Computed values

Crystal	Symmetry	System	Method	K atoms taken up per formula unit
K2Fe2Cr3O9	P-3m1	element: K	the filling of voids (a learned potential's choice of filling)	1